DFT results

When the lanthanum cobalt hafnium oxide La2CoHfO6 (space group Fm-3m, no. 225) (keeping the La2CoTiO6 lattice) is calculated with HSE06 hybrid DFT, the computed band gap is 0.00 eV.
We ran DFT (PBEsol) on the calcium zirconium tantalum oxide CaZrTa2O8 (space group C2, no. 5) and found that its computed band gap is 3.53 eV.
When zinc-blende CdS (space group F-43m) is calculated with PBE0@PBE, the computed band gap is 2.76 eV. In the lab, it shows a band gap of 2.42 eV (sphalerite, 298 K).
We ran HSE06@PBE on the indium gallium aluminum nitride In2GaAlN4 (space group P3m1, no. 156) ((11-20) plane strained biaxially by +1%) and found that its computed band gap is 1.40 eV.
When ordered Sn0.125Si0.875 (space group P-43m, no. 215) (+1.5% strain along the [110] axis, no transverse cell relaxation) is calculated with HSE06@PBE, the computed band gap is 0.69 eV.
When the cobalt nickel silicide CoNiSi (space group P63/mmc, no. 194) is calculated with DFT (PBEsol), the computed band gap is 0.00 eV.
When Ga6PAs3Sb2 (space group Cm, no. 8) (keeping the In6PAs3Sb2 lattice) is calculated with DFT (PBEsol), the computed band gap is 0.00 eV.
We ran HSE06@PBE on MgZn5O6 (space group R3) and found that its computed band gap is 2.98 eV.
When Na2H3CO4F (space group P21/m, no. 11) ((010) plane strained biaxially by +1%) is calculated with HSE06@PBE, the computed band gap is 7.10 eV.
We ran LAK on the scandium indium oxide ScInO3 (space group R32, no. 155) (keeping the ScGaO3 lattice) and found that its computed band gap is 4.59 eV.
When hydrophilite (CaCl2) is calculated with GW (G0W0@PBE), the computed band gap is 8.65 eV. When it is measured, the band gap is 10.5 eV (single crystal, XPS and quantum yield).
When B2 ZrRu is calculated with optB88-vdW, the computed band gap is 0.00 eV.